r²SCAN run on amorphous In-Ga-Zn oxide (In:Ga:Zn = 1:1:2), Zn atom (bonded to 4 O; 2.62 Å from the defect) at interstitial H (charge -1; as H on metal; nearest metals Zn at 1.6 Å, Zn at 1.9 Å, Ga at 2.5 Å, Zn at 2.6 Å and Ga at 3.0 Å) (remark: such values missed their lab check; a learned potential made the glass; usually not the lowest form at this charge) finished: ⁶⁷Zn quadrupole coupling constant (C_Q) = 24.4 MHz, EFG asymmetry parameter η = 0.52
transition-state theory on r²SCAN+rVV10 run on Ta2O5 in non-crystalline form, one triplet O2 molecule, at one cell's bottleneck, in a ring of 6 Ta and 6 O atoms, centred 1.22 Å from the nearest atom of the undisturbed glass, closest contact O to O 2.34 Å (remark: not checked against measurements; a learned potential made the glass; bonds of the glass change; the search can miss sites where the gas takes an electron or reacts; uncertain by an order of magnitude or more; a real film may be far more permeable) finished: log₁₀[P/(mol m⁻¹ s⁻¹ Pa⁻¹)] (that cell, dilute gas, 25 °C) = -58.0, log₁₀[P/(mol m⁻¹ s⁻¹ Pa⁻¹)] (that cell, dilute gas, 200 °C) = -42.3, log₁₀[P/(mol m⁻¹ s⁻¹ Pa⁻¹)] (that cell, dilute gas, 400 °C) = -34.4
G0W0@ωB97X-D3(BJ)//ωB97X-D3(BJ) run on gaseous HfCl4(NHMe2), name: tetrachloro(dimethylamine)hafnium (remark: not checked against measurements) finished: E_B of occupied level 1 (numbered from the HOMO, degenerate levels grouped) = 11.1 eV, E_B of occupied level 2 (numbered from the HOMO, degenerate levels grouped) = 11.3 eV, E_B of occupied level 3 (numbered from the HOMO, degenerate levels grouped) = 11.7 eV, E_B of occupied level 4 (numbered from the HOMO, degenerate levels grouped) = 12.2 eV, E_B of occupied level 5 (numbered from the HOMO, degenerate levels grouped) = 12.2 eV, E_B of occupied level 6 (numbered from the HOMO, degenerate levels grouped) = 12.4 eV
HSE run on substitutional N on an O site near the amorphous HfO2/amorphous InGaZn4O7 interface, 1.7 Å into the amorphous HfO2 from interface 2, at a site bonded to 3 Hf (remark: one site in one model; a metastable level; includes a wider rearrangement of the stack; not converged with the cell's size; its depth differs with its charge; this method missed its lab check) finished: +2/+1 CTL referenced to the VBM of amorphous HfO2 = 1.65 eV, (+2/+1) charge transition level below the CBM of amorphous HfO2 = 3.90 eV
DD-r²SCAN run on 4H-SiC, (F(C)–F(i)) defect complex, on the quasi-cubic site of C, net spin 1 μB at charge +1 and 0 μB at charge 0 (remark: such barriers missed their lab check, and real ones can be far lower) finished: classical e⁻ capture barrier (CCD curve crossing, q_initial = +1) = 0.31 eV, Marcus barrier height for electron trapping at the defect with charge +1 = 0.28 eV
ωB97M-V/SMD//B3LYP-D4 with 12 explicit outer waters run on aqueous [As(C3H2O4)(OH)2]⁻, trigonal pyramidal, singlet, ligand bound by 1 carboxyl O; ligand, in any protonation state: malonate finished: combined IAO charge of all outer-sphere H2O molecules = -0.28 e
B3LYP-D4/C-PCM run on second transition state in the aqueous cleavage of the Si-O bond of Si(OH)2-O in the ring Si(OH)2O(SiH2O)3 (a cluster model of SiO2) by F⁻ with NH4⁺, 3 further explicit waters, etchant at 1 mol/L, its parts already together, associative path; at this point: Si-O breaks finished: r(Si–O_leaving) = 2.327 angstrom, imaginary frequency magnitude = 196 cm⁻¹
rev-vdW-DF2 run on atomic O on the Cu(111) surface, the most weakly bound atom of an adsorbed layer of 9.9 O atoms/nm² (5 per cell), with the others left on the surface, most stable site (remark: the layer reconstructs the surface, and other reconstructions may be lower; metastable, as a structure with a displaced host atom lies over 1 eV lower) finished: maximum displacement of a substrate atom due to all O atoms in the supercell = 1.51 angstrom, total host strain energy E_strain from all O atoms in the cell = 3.75 eV
r²SCAN+rVV10 run on Ge(111), with one H on each top Ge atom, after adsorbing 1.6 H per nm², 1.25 nm² cell (remark: a rebuilt layer, which a real surface needn't reach; this method missed its lab check on level shifts) finished: vacuum potential energy step change from the unmodified surface, relative to the deep-slab potential = 0.12 eV
rev-vdW-DF2 run on a-SiO2 surface at a coverage of 4.1 OH/nm², band of the antisymmetric C-H stretch of CH3 bonded to N (the higher in wavenumber of 2 such; one mode per cell) at the reacting site after the step O-H* + (O)2Hf(NEtMe)2* → (O)3Hf(NEtMe)* + HNEtMe (earlier: Hf(NEtMe)4 binds at O-H and loses NEtMe as HNEtMe, then the grafted group loses NEtMe as HNEtMe to another O-H), 1.5 nm² cell (remark: such values missed their lab check in r2SCAN+rVV10; one small patch, and a learned potential made the glass; the product may have lower forms) finished: harmonic frequency ω = 3012 cm⁻¹
rev-vdW-DF2 run on Mo(110) (clean), band of the antisymmetric deformation of CH3 bonded to C (8 modes per cell) at the reacting site after the step SiH3(NiPr2) → SiH3* + NiPr2*, 1.1 nm² cell (remark: such values missed their lab check in r2SCAN+rVV10; the product may have lower forms) finished: intensity-weighted centroid of the harmonic frequencies = 1436 cm⁻¹
HSE06 on r²SCAN+rVV10 geometries run on polar orthorhombic (Pca21) Hf0.5Zr0.5O2 with Y on 12.5% of the cation sites and compensating vacancies on 3.12% of the O sites, (111) film at +2% biaxial strain, one quasi-random Hf14Zr14Y4O62 cell, uniform polarization reversal through the tetragonal structure (remark: not checked against measurements; the polar phase is strongly distorted; the tetragonal structure is distorted; the reversed state isn't stable) finished: E_b to reach the tetragonal phase = 8.1 meV per formula unit